r2SCAN run on zinc gallium telluride (space group No. 121) finished: formation energy from the elements = -0.46 eV atom⁻¹
r2SCAN run on YSc2AlInN5 (space group No. 12) finished: formation energy from the elements = -1.46 eV atom⁻¹